Simulation summary

r2SCAN with HSE06 band edges gives an interstitial Cu atom in silicon carbodiimide nitride (space group Aea2) (remark: a lower state may be missing; less sure for a partly filled d or f shell; an unsure finite-size correction; the carriers may be the host's own; a charge may not be stable; the host's gap may be too narrow) a transition level above valence band (-2/-3) of 4.83 eV and a transition level below conduction band (-2/-3) of 0.94 eV. DFT-PBEsol predicts that the band of the antisymmetric Hf-Cl stretch of Cl bonded to Hf (mixed with the symmetric Hf-N stretch of NH2 bonded to Hf and Si; one mode per cell) at the reacting site after the step N-H* + HfCl4 → N-HfCl3* + HCl on low-cristobalite SiO2(101) (NH2 coverage: 4.9 nm⁻²) (simulation cell of 1.6 nm²) (remark: such values missed their lab check in r2SCAN+rVV10; one of several forms of this termination; the product may have lower forms; less sure, as it couples to atoms that were held) has a harmonic wavenumber of 309 cm-1. DFT-HSE06 gives Mn hopping between interstitial positions in rhombohedral perovskite lanthanum aluminate (path: the lowest for long-range travel along one line, charge 0) (remark: rough, as the host's stress is far from linear; a rival form or path lies close; not checked against measurements) a migration volume (positive if pressure raises the barrier) of 4.2 Å³. RPBE gives an isolated Co adatom on Co(0001) with 0.25 ML N (remark: the added element's arrangement is assumed) a magnitude of its Hirshfeld spin moment (at its lowest site) of 1.32 μB. r2SCAN+rVV10 predicts that tetragonal (P42/nmc) Hf0.5Zr0.5O2 co-doped with 6.25 at.% La and 6.25 at.% Ta (cation basis) (+2% biaxial strain relative to the polar phase's (001) plane, lowest-energy orientation for this phase, one Hf14Zr14La2Ta2O64 SQS cell) (remark: the tetragonal cell is distorted, and is tetragonal only on average) has a mean Born effective charge of La of 4.29 e, a mean Born effective charge of Hf of 5.14 e, a mean Born effective charge of Zr of 5.19 e, a mean Born effective charge of Ta of 6.07 e and a mean Born effective charge of O of -2.58 e. DFT-r2SCAN gives an H on metal at an O vacancy holding two H (charge +2) in amorphous 3:2:1 indium-gallium-zinc oxide (remark: such values missed their lab check, which had only other elements; a learned potential made the glass) a size of the quadrupole coupling C_Q of ²H (mean over 8 sites) of 0.064 MHz, a size of the quadrupole coupling C_Q of ²H (lowest of 8 sites) of 0.020 MHz, a size of the quadrupole coupling C_Q of ²H (highest of 8 sites) of 0.090 MHz and a scatter (1σ) of the size of the quadrupole coupling C_Q of ²H (over 8 sites) of 0.020 MHz. DFT-HSE06 predicts that substitutional Ni on the Ti site in anatase titanium dioxide (net magnetization 2 μB (q = +2), 1 μB (q = +1)) (remark: the same atoms are lower as another defect; the host also self-traps holes; from an extrapolated curve; such barriers missed their lab check, and real ones can be far lower) has a classical capture barrier from the configuration-coordinate curves (hole capture at charge +1) of 0.07 eV and a Marcus capture barrier (hole capture at charge +1) of 0.07 eV. HSE06 on r2SCAN geometries gives an O atom (bonded to 3 Ga; 3.01 Å from the defect) at an O vacancy holding one H (charge +1; as H on metal; the missing O was bonded to 2 In and 2 Ga; nearest metals Ga at 1.9 Å, Ga at 2.2 Å, In at 2.4 Å, In at 2.4 Å and Zn at 3.5 Å) in amorphous 2:3:1 indium-gallium-zinc oxide (remark: such values missed their lab check; a learned potential made the glass) a quadrupole coupling C_Q of ¹⁷O of 5.50 MHz. ωB97M-V//r2SCAN+rVV10 gives the reaction Hf* + F* + CH3OH(g) → Hf(OCH3)* + HF(g) at the added Hf atom (originally bonded to 6 F) on (100) surface of HfF4 with one extra HfF4 unit (cell area 1.52 nm²) (remark: not checked against measurements) a reaction energy of the ligand's uptake of -0.05 eV. r2SCAN+rVV10//rev-vdW-DF2 predicts that CoCl2 adsorbed on a silicon-terminated CoSi2(111) slab precovered with 9.0 chlorine atoms per nm² (A = 1.12 nm²) (remark: the same calculation in rev-vdW-DF2 missed its lab check on clean surfaces; the surface itself rearranges; the layer rearranges into a higher form than its reference, and a lower one may exist; an adsorbed state may be short-lived; may include a further rebuilding of the surface) has an adsorption energy (negative if bound) of 0.11 eV and a change in adsorption energy from the clean surface (positive if weaker) of 3.09 eV. r2SCAN with HSE06 band edges predicts that an interstitial Li atom in YAG (YAG) (at the chemical-potential limit giving the lowest formation energy, Δμ(Li) = -0.6 eV (elemental reference)) (remark: a lower state may be missing; not checked against measurements) has a formation energy with Fermi level at valence band top (charge +1) of -2.55 eV and a formation energy with Fermi level in mid gap of 0.58 eV. DFT-HSE06 predicts that Si on Ga's site with added H near the interface of Si3N4 on the polar faces of GaN (3.3 Å deep in GaN, interface 1, Ga-face (0001) GaN/Si3N4) (remark: one site in one model; not checked against measurements) has a binding energy (positive if bound) relative to a free H atom (charge 0 before and after) of 1.43 eV and a binding energy (positive if bound) relative to a free H atom (Fermi level at the CBM of GaN) of 1.25 eV. DFT-HSE06 predicts that substitutional Nb on the Hf site paired with substitutional Lu on the Hf site in m-hafnium oxide (charge -1, spin 1/2, about C1 symmetry, nucleus: O with 1 Nb at 2.02 Å and 2 Hf at 2.07 to 2.12 Å, 2.02 Å from the atom with the most spin) (remark: the sign means little, as η is near 1) has a quadrupole coupling eQVzz/h of ¹⁷O of -1.55 MHz and a field-gradient asymmetry η of 0.94. r2SCAN on HSE06 geometries gives an interstitial F atom paired with substitutional Mg on the In site in bixbyite indium oxide (space group Ia-3) (charge -1, spin 1/2, on the In site with 6 O at a mean 2.18 Å, about C1 symmetry, nucleus: Mg with 6 O at 2.01 to 2.20 Å, part of the defect, 2.01 Å from the atom with the most spin) (remark: a lower, rearranged state exists; the isotropic part lacks core polarization) an isotropic ²⁵Mg hyperfine coupling a of 3.27 MHz and an axial ²⁵Mg hyperfine coupling b (A∥ = a + 2b) of -0.31 MHz. DFT-r2SCAN predicts that an O atom (bonded to 3 In and 1 Zn; 3.86 Å from the defect) at an O vacancy holding two H (charge +2; as one H on metal and a hydroxyl; the missing O was bonded to 2 In, 1 Ga and 1 Zn; nearest metals In at 2.2 Å, Zn at 2.2 Å, In at 2.3 Å, Ga at 2.3 Å and In at 3.4 Å) in amorphous 5:1:3 indium-gallium-zinc oxide (remark: not checked against measurements; a learned potential made the glass; without the cell's charged background, about 0.2 eV higher per unit of positive charge; with the core hole its sign may differ) has an initial-state O 1s binding-energy shift (relative to its element's mean in the defect-free film) of 0.12 eV and an initial-state O 1s binding-energy shift (relative to the same atom without the defect) of 0.12 eV. DFT-HSE06 predicts that a vacant N site paired with substitutional Al on the Ga site in alpha-gallium nitride (net magnetization 1 μB (q = +2), 0 μB (q = +1)) (remark: one charge is never the lowest (negative U); the pair isn't bound at some charges; from an extrapolated curve; such barriers missed their lab check, and real ones can be far lower) has a classical capture barrier from the configuration-coordinate curves (electron capture at charge +2) of 0.87 eV. rev-vdW-DF2 predicts that the reaction Al(hfac)(CH3)2* → Al(CH3)2* + hfac* on Rh(211) (hfac: hexafluoroacetylacetonate) (remark: this method puts whole depositions too far uphill) has a reaction energy (each species adsorbed separately) of 0.20 eV. RPBE on rescaled r2SCAN geometries predicts that I bound to a monovacancy in tungsten (space group Pm-3n) (lowest-energy W site, thermal-equilibrium vacancies, p(I2) = 1 bar, no compound formed) (remark: not checked against measurements) has a log10 of the solubility in I atoms per host atom (100 °C) of -75.2, a log10 of the solubility in I atoms per host atom (400 °C) of -43.8 and a log10 of the solubility in I atoms per host atom (800 °C) of -29.2. DFT-HSE06 gives Fe on Ta's site in ferroelectric LiTaO3 (space group R3c) a distance from the Fe atom to its nearest neighbour, O (charge +5) of 1.63 Å, a displacement of the Fe atom from the lattice site (charge +5) of 0.44 Å, a distance from the Fe atom to its nearest neighbour, O (charge +4) of 1.66 Å, a displacement of the Fe atom from the lattice site (charge +4) of 0.37 Å, a distance from the Fe atom to its nearest neighbour, O (charge +3) of 1.69 Å and a displacement of the Fe atom from the lattice site (charge +3) of 0.43 Å. ωB97M-V/SMD//B3LYP-D4 predicts that the first transition state in the aqueous cleavage of the Al-O bond of Al(OH)2(H2O)-OAl(OH)2(H2O) (a cluster model of Al2O3) by oxalic acid (3 further explicit waters, etchant at 1 mol/L, a path on which the metal first binds the new group; at this point: Al-O forms) has a Al-O Wiberg bond order (bond to the leaving group) of 0.47, an intrinsic atomic orbital charge on the central Al of 1.53 e, an intrinsic atomic orbital charge on the leaving O of -0.88 e and a Al-O Wiberg bond order (forming bond) of 0.14. ωB97M-V/SMD//B3LYP-D4 gives the reaction of the F⁻ anion with SiF3–OSi(OH)3 (model compound for SiO2) that cleaves the Si–O linkage in water (1 M etchant, 4 more waters treated explicitly, associative channel) (remark: this method missed its lab check) an electronic energy of the third intermediate relative to the separated reactants (adduct) of -94.9 kJ/mol, an electronic energy of the fourth transition state relative to the separated reactants (H transfer) of -92.5 kJ/mol, an electronic energy of the fourth intermediate relative to the separated reactants (adduct) of -104.6 kJ/mol, an electronic energy of the fifth transition state relative to the separated reactants (Si-O breaks) of -95.1 kJ/mol and an electronic energy of the product complex relative to the separated reactants of -114.7 kJ/mol. r2SCAN molecular dynamics gives the recoil ejection of N from the surface of initially bare Cu(110), then modified (added N: 11.2 per nm²) (kick along the outward normal to the N atom, which has 4 N-Cu bonds to the surface and is outermost, 0.72 nm² cell at 0 K) (remark: not checked against measurements) an outward kinetic energy left to the N once it has escaped (estimated after a recoil of 6.331 eV) of 0.45 eV and an outward kinetic energy left to the N once it has escaped (estimated after a recoil of 8.034 eV) of 2.32 eV. rev-vdW-DF2 gives the reaction Al(N(CH3)2)2(Me-amd)* → Al(N(CH3)2)2* + Me-amd* on Al/Cu-terminated η2-CuAl(001) (axes b < c < a) (Me-amd: N,N'-dimethylacetamidinate) (remark: the barrier may be too low, as DFT didn't follow the whole path) a Al-N distance in the transition state (breaking bond) of 2.69 Å, a magnitude of the transition state's imaginary frequency (rigid slab) of 70 cm-1, a net Bader charge on the adsorbate in the transition state of -0.66 e and a zero-point correction to the forward barrier of -0.06 eV. a mean-field microkinetic model on r2SCAN+rVV10//rev-vdW-DF2 (worse than guessing on published processes) predicts that Ti5Si3 thermal ALD with alternating TiCl4 and Si3H8 pulses, TiCl4 first, on Ti5Si3(0001) with mixed Si–Ti termination (doses: 10 Pa for 2 s then 100 Pa for 10 s, with 5 s purges) (remark: this model missed its lab check; some by-products' volatility is assumed; no growth of Ti5Si3; that may be false, as this functional puts deposition too far uphill) has a net Si growth per cycle (300 °C) of 0.074 atoms/nm² and a net Ti growth per cycle (300 °C) of 0.037 atoms/nm².